First-principles data

surface reaction H₂O* → OH* + H* over Ru(101̄5) in the presence of 1.8 adsorbed acac groups per nm², 1.69 nm² cell, acac: acetylacetonate by harmonic transition-state theory on r2SCAN+rVV10//rev-vdW-DF2 (remark: the same calculation in rev-vdW-DF2 missed its lab check on clean surfaces' barriers) → log₁₀ of the forward rate constant k_f (s⁻¹) at 200 °C 3.0, log₁₀ of the forward rate constant k_f (s⁻¹) at 300 °C 4.8, log10 of the site-normalized backward rate constant in s⁻¹ at unit coverages, 300 °C -1.2
Si(111), with one H on each top Si atom, after adsorbing 3.5 H per nm², removal of one surface atom as SiH4(g), 1.15 nm² cell by rev-vdW-DF2//r2SCAN+rVV10 (remark: not checked against measurements; a rebuilt layer, which a real surface needn't reach; an upper bound) → lowest removal energy found among the sites, with any ligands supplied by the surface 1.81 eV
SiH₂I₂ adsorbed on the clean MgO(100) surface, adsorbed without dissociation, 0.71/nm² by RPBE-D3//r2SCAN+rVV10 (remark: not checked against measurements) → adsorption energy E_ads (negative = exothermic) -1.47 eV
amorphous In-Ga-Zn-O (In:Ga:Zn = 1:3:6), Zn atom (bonded to 3 O; to 4 O without the defect; 2.23 Å from the defect) at an O vacancy (charge +2; the missing O was bonded to 1 Ga and 3 Zn; nearest metals Zn at 2.2 Å, Ga at 2.3 Å, Zn at 2.5 Å, Zn at 2.6 Å and Ga at 3.1 Å) by r²SCAN (remark: not checked against measurements; a learned potential made the glass; includes a lasting rearrangement of the glass; without the cell's charged background, about 0.2 eV higher per unit of positive charge; with the core hole its sign may differ) → initial-state Zn 1s core-level binding energy shift relative to the Zn average in the defect-free film 0.95 eV, initial-state zinc 1s core-electron binding energy minus that of the same atom without the defect 0.26 eV
initially bare TiN(100), then modified (added H: 8.4 per nm²), recoil ejection of TiH from the surface, kick along the outward normal to the group TiH as a whole, which has 4 Ti-N and 1 Ti-H bonds to the surface and whose Ti lies 2.78 Å below the highest atom, 0.71 nm² cell at 0 K by RPBE on r2SCAN geometries (remark: not checked against measurements) → frozen-geometry removal energy E_rem of neutral TiH 7.16 eV
pristine Rh(111), C atom (bonded to O and 3 C) of intact adsorbed tBuOH, adsorbate coverage of 1.01 per nm² by PBEsol ΔSCF on r2SCAN+rVV10 geometries (remark: not checked against measurements) → core-level C 1s binding-energy shift (relative to C bonded to O and 3 C in gaseous tBuOH, after adding the adsorbate-free surface's work function) -0.40 eV
combined attack of HF and H₃O⁺ on a GaCl₂(H₂O)-NHGa(OH)₂(H₂O) cluster representing GaN with Ga–N bond rupture in aqueous medium, 1 M pre-complexed etchant, +3 explicit H2O, new metal-ligand bond forms first by LC-ωPBE-D3(BJ)/SMD//B3LYP-D4 (remark: this method missed its lab check; the change with temperature is unreliable; the metal has fewer neighbors than in many solids, so may react far more easily than its film; the metal may hold too few waters; ωB97M-V's barriers on metals are below measured ones; forms with a further bridge, which can be much lower, were left out) → base-10 logarithm of the per-bond Eyring rate in s⁻¹ at 80 °C and a pre-associated etchant concentration of 1 mol L⁻¹ 2.4
interstitial H in amorphous In-Ti oxide (In:Ti = 5:1), 155-atom sample no. 1, Fermi level at the conduction band minimum, against ½H2 by HSE06 (relaxed in HSE06) (remark: a learned potential made the glass; the activation energy is too high, to judge by measurements on In-Ga-Zn oxides; the highest saddle's energy is only estimated) → ΔE_f(min) + ΔE_m(long-range) for charge state +1 0.17 eV
ordinary bond between two Ge atoms near the GeO₂/Ge(001) boundary in model 2, 0.0 Å into the Ge from interface 1, total charge 0, reaction: Ge-Ge + H2O → Ge-OH + H-Ge by RPBE (remark: one path at one site in one model; the bonds that change differ from those named; not checked against measurements) → relative energy of the initial state (zero: separated neutral site and H₂O gas molecule) 0.53 eV, relative energy of the transition state (zero: separated neutral site and H₂O gas molecule) 2.12 eV, final-state energy relative to the isolated neutral site and gas-phase H₂O 1.21 eV
electron-impact appearance of O⁺ from gaseous WOCl₄(thf), with neutral WCl₄(thf) and 2 e⁻ as co-products, thf: tetrahydrofuran by r2SCAN-D4//ωB97X-D3(BJ) (remark: not checked against measurements) → reaction threshold energy from thermochemistry at 0 K 19.94 eV
a shorted capacitor of wurtzite Al0.75Y0.25N (0001) between N-ended ZrN(111) electrodes, 8 cation planes thick, ordered alloy with zigzag chains of the rarer cation, rock-salt ZrN strained to fit the film, single domain, planes counted from the interface that the polarization points away from by r2SCAN+rVV10 (remark: not checked against measurements; an electrode reconstructed; an interface reacted) → LDOS at E_F (cation plane 1) 0.0025 per eV per cation, LDOS at E_F (cation plane 2) 4.8e-05 per eV per cation, LDOS at E_F (cation plane 3) 1.2e-05 per eV per cation, LDOS at E_F (cation plane 4) 4.8e-06 per eV per cation, LDOS at E_F (cation plane 5) 1.9e-05 per eV per cation, LDOS at E_F (cation plane 6) 0.00013 per eV per cation
amorphous In-Ga-Zn-O (In:Ga:Zn = 1:4:1), Ga atom (bonded to 4 O at 1.83 to 1.95 Å) (the 2nd highest in coupling of 3 such), defect-free, melt-quenched sample 7 by r2SCAN with semicore states (remark: such values missed their lab check; a learned potential made the glass) → ⁷¹Ga quadrupolar coupling constant C_Q 20.3 MHz
surface-fluorinated monoclinic HfO₂(1̄11) (F coverage: 18.3 atoms/nm²), reaction Hf* + 4 F* + SiH4(g) → Hf vacancy + HfHF3(g) + SiH3F(g) at a top Hf atom (originally bonded to 6 F; already out on the surface, 6.3 Å from its lattice site), rebuilt surface, 1.31 nm² simulation cell by ωB97M-V//r2SCAN+rVV10 (remark: r2SCAN+rVV10 missed its lab check on which materials etch; the surface has many rebuilt forms, and lower ones may exist; the surface is metastable, as it has a lower form) → energy change of the overall reaction per etched atom 3.49 eV
AlN, vacancy on the Al sublattice adjacent to C substituting for N (VAl–CN), total spin moment of 1 μB in the +3 charge state and 0 μB in the +2 charge state by DD-r2SCAN (remark: it has rearranged away from the named sites; the same atoms are lower as another defect; an unsure charge correction) → (2+/3+) charge transition level above the VBM 1.52 eV, (2+/3+) charge transition level below the CBM 5.13 eV
transition state for F diffusion into Mo(100), 1.3 fluorine atoms nm⁻², on the path linking the energetically preferred shallow (≤ 2.15 Å) and deeper (2.15–4.3 Å) subsurface positions by rev-vdW-DF2 → height of the fluorine atom over the uppermost atoms of the pristine surface -4.11 Å, minimum F–Mo interatomic distance 2.00 Å, Bader net atomic charge Q(F) -0.81 e
hydroxylated monoclinic HfO₂(001), with 7.6 bridging OH per nm², reaction O-H* + O-Mg(C5H5)* → (O)2Mg* + CpH (later ligand exchange; following O-H* + MgCp2 → O-Mg(C5H5)* + CpH; the grafted Mg is bonded to two O and one OH of the surface), calculated in a cell of 1.06 square nanometers by rev-vdW-DF2//r2SCAN+rVV10 (remark: not checked against measurements) → E(separated products) − E(initial state) 2.21 eV, E_rxn to the separated products, at the best site found 1.30 eV, reaction energy to the adsorbed products, before desorption 1.01 eV, desorption energy of the gas-phase product 1.19 eV
Si-N bond scission by aqueous H₃PO₄ in SiF₃-NHSi(OH)₃ (a model cluster for Si3N4), plus 3 explicit H2O, etchant conc. 1 M, proceeding associatively by LC-ωPBE-D3(BJ)/SMD//B3LYP-D4 (remark: this method missed its lab check; the change with temperature is unreliable; another path, with a much lower barrier, may be taken instead; ωB97M-V's Si-N barriers are far below those from measured etch rates) → lg(k/s⁻¹) per bond from Eyring theory at 80 °C and c(etchant) = 1 mol/L 7.3, lg(k/s⁻¹) per bond from Eyring theory at 160 °C and c(etchant) = 1 mol/L 6.2
clean InAs (110), reaction H2Se(g) → SeH* + H* (dissociative adsorption; SeH goes to the In atom and H to the As atom) at two bonded surface atoms (bare In and bare As), cell cross-section 1.57 nm² parallel to the surface by transition-state theory on rev-vdW-DF2//r2SCAN+rVV10 (remark: r2SCAN+rVV10 missed its lab check on barriers) → log10 r (r in s⁻¹ per free site), from the gas phase at 1 Torr and 400 °C 2.0, log10 r (r in s⁻¹ per free site), from the gas phase at 1 Torr and 550 °C 2.1, log10 r (r in s⁻¹ per free site), from the gas phase at 1 Torr and 700 °C 2.2, log k (base 10, s⁻¹) referenced to the adsorbed state, T = 400 °C 7.5, log k (base 10, s⁻¹) referenced to the adsorbed state, T = 550 °C 8.5, log k (base 10, s⁻¹) referenced to the adsorbed state, T = 700 °C 9.2
aqueous-phase ligand substitution [Cu(H₂O)₆]²⁺ + C₆H₁₂NO₄⁻ → [Cu(C₆H₁₂NO₄)(H₂O)₂]⁺ + 4 H₂O, ligand, in any protonation state: bicinate by LC-ωPBE-D3(BJ)/SMD//B3LYP-D4 with no outer waters (remark: the same calculation in ωB97M-V/SMD missed its lab check; the method's mean absolute error on like measurements is 10.4 log units) → log10 of the stability constant at 25 °C 25.9
hydroxylated anatase TiO₂(001) at a terminal OH coverage of 4.7 nm⁻², surface Ti atom (bonded to 4 O, and to 2 F of the adsorbate; 1.7 Å below the adsorbate-free surface's top heavy atom) beside reacted NF3 (split into NO (with O from the slab, with no bond to the surface) and 3 × F (on Ti)), adsorbate coverage of 0.78 per nm² by HSE06 ΔSCF on r2SCAN+rVV10 geometries (remark: its lab check passed, but had no case like this; the real surface's full reconstruction is left out; other products may be lower; less sure, as electrons probably drifted into a level that the hole pulls down; less sure for a transition metal in a compound) → E_B(Ti 2p3/2) − E_B(substrate Ti 2p3/2) 0.53 eV
BAs (F-43m) with Sn on 6.25% of the B sites (2.3×10²¹ cm⁻³), periodic array of neutral dopants, at the undoped r2SCAN lattice by r²SCAN (remark: not checked against measurements) → SOC correction to E_F − E_C in a rigid-band model of the pristine host at equal electron density 0.000 eV
hydroxylated monoclinic ZrO₂(1̄11) surface (4.5 bridging OH/nm²), Br atom (bonded to Hf; one of 2 alike) of intact adsorbed HfBr4, adsorbate coverage of 0.75 per nm² by HSE06 ΔSCF on r2SCAN+rVV10 geometries (remark: its lab check passed, but had no case like this; a bond of the surface opens) → Br 3d5/2 binding energy (referenced to the vacuum level of the adsorbate-free surface, calibrated to one measured line) 73.18 eV
amorphous In-Ga-Zn-O (In:Ga:Zn = 2:1:2), O atom (bonded to 2 In and 1 Zn; 3.76 Å from the defect) at two interstitial H from a split H2 (charge 0; as one H on metal and a hydroxyl; the metals nearest to either H are In at 1.9 Å, Zn at 2.4 Å, Zn at 2.4 Å, Zn at 2.5 Å and Zn at 2.5 Å) by HSE06 on r2SCAN geometries (remark: such values missed their lab check; a learned potential made the glass) → electric quadrupole coupling constant C_Q of the O-17 nucleus 5.27 MHz
CuAl2 (I4/mcm), Nb migration by the vacancy mechanism, on Al's site, paired with a vacancy of Al by RPBE on r2SCAN geometries (remark: not checked against measurements; activation energies built on it missed their lab check) → migration barrier within the (110) plane 1.51 eV, upper bound on the migration barrier for three-dimensional diffusion 2.80 eV, highest saddle-point energy for solute jumps, relative to the most stable solute–vacancy pair 1.47 eV
amorphous In-Ga-Zn-O (In:Ga:Zn = 3:2:1), Ga atom (bonded to 4 O at 1.84 to 1.88 Å), defect-free, melt-quenched sample 5 by r2SCAN with semicore states (remark: such values missed their lab check; a learned potential made the glass) → ⁷¹Ga quadrupolar coupling constant C_Q 10.7 MHz
HNMe2 adsorbed on Pt(111), with a quarter layer of O in fcc hollows (2×2), coverage 0.94 per nm², intact by r2SCAN+rVV10 → sum of the net atomic Bader charges over the adsorbate 0.30 e, ΔWF on adsorption -1.22 eV
GaN, Zn substituting for Ga adjacent to Fe substituting for Ga (ZnGa–FeGa), charge -1, spin 5/2, about Cs symmetry, nucleus: Ga with 4 N at 1.91 to 1.96 Å, 3.16 Å from the atom with the most spin, mean of 2 alike by HSE06 → ⁶⁹Ga nuclear quadrupole coupling eQV_zz/h -10.0 MHz, quadrupole asymmetry parameter 0.17, Voronoi spin population of the atom 0.013 electrons, s-projected spin magnetization within the atom's PAW sphere 0.002 electrons, PAW-sphere p spin population of the atom 0.008 electrons, integrated d spin density inside the atomic PAW sphere 0.004 electrons
unsupported (101) nanosheet comprising 6 cationic layers of t-Hf₀.₅Zr₀.₅O₂ (P42/nmc), (hkl) relative to a 3.6 Å × 3.6 Å × 5.2 Å cell, planes alternately Hf and Zr, adsorbate-free, 2 In on Hf sites with 1 V_O per 45 Å² cell, dopants in the first cation layer by one-shot HSE06 on r2SCAN+rVV10 orbitals and geometries (remark: not checked against measurements; includes the doped film's leaving its phase; the k-mesh can miss a band edge) → ionisation potential of the dopant-side surface 7.82 eV, energy from the valence band maximum to the vacuum level at the far face 5.98 eV, E_vac − E_CBM at the surface near the dopants 3.85 eV, electron affinity E_ea of the film face away from the dopants 2.01 eV, calculated energy band gap (counting any surface states) 4.0 eV
wurtzite BeO (P63mc), interstitial B, charge +3 by r2SCAN + T-matrix (remark: not checked against measurements; the defect's scattering is probably a little low; a charged defect's resonance can depend on the cell's size) → frequency of the lowest phonon-scattering resonance, sharp or broad, determined from scattering phase shifts 4.7 THz
pristine (010) facet of β-phase Ga₂O₃, surface Ga atom (bonded to 3 O, and to Cl of the adsorbate; 0.1 Å below the adsorbate-free surface's top heavy atom; Ga-O 1.81 to 1.87 Å, Ga-adsorbate Cl 2.31 Å) beside reacted SiMe3Cl (split into C3H9Si (on O) and Cl (on Ga)), adsorbate coverage of 0.73 per nm² by HSE06 ΔSCF on r2SCAN+rVV10 geometries (remark: its lab check passed, but had no case like this; the surface is metastable, as it has a lower form; other products may be lower) → E_B(Ga 2p3/2) − E_B(substrate Ga 2p3/2) 0.89 eV
V_Si near the interface of HfO₂/SiO₂ on Si(001), SiO₂/Si(001) interface 1 at the upper face of the Si, 7.2 Å deep in Si, site with Si coordination number 4 by HSE06 (remark: one site in one model) → total spin moment in charge state +2 0.00 Bohr magnetons, minimum Si–Si distance across the vacancy (q = +2) 3.71 Å
amorphous In-Ga-Zn-O (In:Ga:Zn = 3:1:1), In atom (bonded to 5 O; 2.89 Å from the defect) at an O vacancy holding one H (charge +1; as H on metal; the missing O was bonded to 3 In and 1 Zn; nearest metals In at 2.1 Å, In at 2.2 Å, Zn at 2.2 Å, In at 2.4 Å and Ga at 2.9 Å) by r²SCAN (remark: not checked against measurements; a learned potential made the glass; without the cell's charged background, about 0.2 eV higher per unit of positive charge; with the core hole its sign may differ) → initial-state In 1s core-level binding energy shift relative to the In average in the defect-free film 0.00 eV, initial-state indium 1s core-electron binding energy minus that of the same atom without the defect 0.07 eV